r²SCAN on r²SCAN+rVV10 geometries run on free-standing (101) slab of polar orthorhombic (Pca21) ZrO₂ with 10 cation layers, polar axis: c, adsorbates: none, face labels: as-cut polarization (remark: not checked against measurements) finished: polymorph energy of the bulk from which the slab was cut, measured from the monoclinic (P21/c) bulk = 50.0 meV per cation
transition-state theory on HSE06-D3(BJ)//r²SCAN+rVV10 run on a-SiO₂ with an OH site density of 4.1 sites/nm², reaction [C7H17NO2Si]H* + MoO2Cl2 → [C7H17NO2Si]MoO2Cl* + HCl at a full inhibitor layer of (3-aminopropyl)triethoxysilane (bound by APTES + H* → SiC7H18NO2* + C2H6O; 1.4 per nm²), 1.45 nm² supercell, gas pressure 10 Pa (remark: not checked against measurements; one patch of a glass that a learned potential made; the slab has a lower form; with estimated vibrations) finished: log10(r_net / s⁻¹) per site at 250 °C, competing reactions neglected = -2.7, log10(r_net / s⁻¹) per site at 400 °C, competing reactions neglected = -2.1, log10(r_net / s⁻¹) per site at 550 °C, competing reactions neglected = -1.7
rev-vdW-DF2 run on reaction CuI* + H* → Cu* + HI* on Cu(111) (remark: this method puts whole depositions too far uphill) finished: ΔrE for separately adsorbed species = 1.63 eV
DLPNO-CCSD(T)/CBS//B3LYP-D4 plus ωB97M-V/SMD solvation run on Si–C bond-breaking reaction in NH₃-assisted aqueous hydrolysis of a low-k organosilicate, modeled by the Si(OH)₃-CH₃ cluster, microsolvated by 3 extra waters, 1 mol/L etchant, associative route (remark: this method missed its lab check; the change with temperature is unreliable) finished: lg(k/s⁻¹) per bond from Eyring theory at 80 °C and c(etchant) = 1 mol/L = -14.0
HSE06 ΔSCF on r²SCAN+rVV10 geometries run on amorphous InGaZnO4 with 6.9 OH per nm², C atom (in CH3; bonded to 3 H, and to Ga of the surface) of reacted AlMe3 (split into C2H6Al (on O) and CH3 (on Ga)), coverage 0.86 per nm² (remark: not checked against measurements; one small patch, and a learned potential made the glass; the surface is metastable, as it has a lower form; other products may be lower) finished: ΔBE(C 1s) vs. C bonded to 3 H and Al in AlMe3(g) = -0.92 eV
r2SCAN meta-GGA run on a Si dangling bond (backed by two Si and one O) with added H near the interface of HfO2/SiO2 on Si(001) (model 2), 0.6 Å into the Si from interface 1, the upper (001) face of Si against SiO2 (remark: one site in one model; this method missed its lab check) finished: Si-H bond length, charge state 0 = 1.489 Å, harmonic Si-H stretch wavenumber, charge state 0 = 2168 cm^-1, anharmonic silicon-hydrogen stretching wavenumber, charge 0 = 2097 cm^-1, harmonic Si-D stretching-mode wavenumber in the 0 charge state = 1560 cm^-1, anharmonic fundamental Si–²H stretch wavenumber, charge state 0 = 1523 cm^-1
ωB97X-D3(BJ) run on the gas-phase oxidative addition Ir(acac)(CO)2 + HCl → IrH(acac)Cl(CO)2, acac: acetylacetonate finished: S(products) − S(reactants) at 298 K and 1 bar = -139.6 J/(mol K), zero-point energy difference (products minus reactants) = 10.2 kJ/mol
transition-state theory on r²SCAN+rVV10 run on clean Mo(110), reaction MoCp2H2 → C10H11Mo* + H* (by C-H scission; MoCp2H2 = bis(cyclopentadienyl)dihydridomolybdenum) at a full inhibitor layer of (dimethylamino)trimethylsilane (bound by SiMe3(NMe2) → SiC5H14N* + ½ H2; 2.0 per nm²), 1.54 nm² supercell, gas pressure 10 Pa (remark: not checked against measurements; from a constrained structure, not a true saddle; the inhibitors move aside, over an unknown barrier; the top may be a constrained point on the way into the layer; with estimated vibrations) finished: log10(r_net / s⁻¹) per site at 150 °C, competing reactions neglected = -1.4, log10(r_net / s⁻¹) per site at 250 °C, competing reactions neglected = -1.4, log10(r_net / s⁻¹) per site at 350 °C, competing reactions neglected = -1.3
HSE06 ΔSCF on r²SCAN+rVV10 geometries run on (0001) face of beta-Si₃N₄ bearing 6.0 NH₂ and 6.0 NH species per square nanometre, F atom (no bond to the surface; accepting 3 H bonds from N) of reacted ClF3 (split into ClF2 (with no bond to the surface) and F (on N)), areal coverage of 0.67 per square nanometer (remark: not checked against measurements; other products may be lower) finished: ΔBE(F 1s) relative to the site-averaged value for F bonded to Cl in gas-phase ClF₃ = -5.77 eV
r2SCAN meta-GGA run on amorphous In-Ga oxide (In:Ga = 1:5), In atom (bonded to 6 O at 2.06 to 2.54 Å), defect-free, quenched sample 1 (remark: such values missed their lab check, which had only other elements; a learned potential made the glass) finished: C_Q(¹¹⁵In) = -253 MHz, electric field gradient asymmetry parameter = 0.19
HSE06 hybrid DFT run on interstitial H near the interfaces of the Si(001)/SiO₂/ZrO₂ stack, 6.5 Å into the Si from interface 1, the upper (001) face of Si against SiO2, bonded to 2 Si at charge +1, bonded to 1 Si at charge -1, Fermi level at the VBM of Si, against H2 molecules (remark: one site in one model; not checked against measurements) finished: formation energy (q = 0) = 1.73 eV, formation energy (q = -1) = 2.41 eV
r²SCAN+rVV10 run on hydroxylated m-HfO₂(-111) (2.3 terminal OH and 2.3 μ-OH per nm²), band of the bend of OH bonded to two Hf (the 4th highest in wavenumber of 4 such; one mode per cell) at the reacting site after the step O-H* + WF6 → O-WF5* + HF, cell covering 1.3 square nanometres (remark: not checked against measurements; the product may have lower forms) finished: IR intensity per cell with the field normal to the surface = 38 km/mol
DLPNO-CCSD(T)/CBS//B3LYP-D4 plus ωB97M-V/SMD solvation run on aqueous reaction with reactants H₂O and GeH(GeH₃)₂(SiH₃) and products H₂ and Ge(OH)(GeH₃)₂(SiH₃), un-ionized molecules at 1 M in pure water, without explicit solvation (remark: checked against only a few measurements) finished: free-energy change ΔG from reactants to products at 25 °C = 15.3 kJ/mol
DFT-LDA run on perovskite SrTiO3 with 1 Ge for Ti in 8 formula units, stress-free, space group R-3, pseudocubic axes a ≤ b ≤ c, single domain at 0 K and fixed strain (remark: the same calculation in r2SCAN+rVV10 missed its lab check; functionals disagree on whether it's polar; its symmetry isn't settled; omits the quantum motion that keeps real SrTiO3 non-polar) finished: c-axis relative permittivity between −1 and +1 MV/cm = 153, induced polarisation along the c axis at 1 MV/cm = 13.44 μC cm⁻², Wst (1 MV/cm, E ∥ c) = 5.48 J/cm³
DD-RSH-CAM run on 3C-SiC, K interstitial defect (Kᵢ) finished: r_min(K–C), charge state q = +1 = 2.01 Å, r_min(K–C), charge state q = 0 = 2.01 Å
r²SCAN-D4//PBE0-D3(BJ) run on gas-phase reaction BiH2(SiMe3) → BiH2 + SiMe3 (remark: not checked against measurements) finished: BDE at 298 K = 212.2 kJ/mol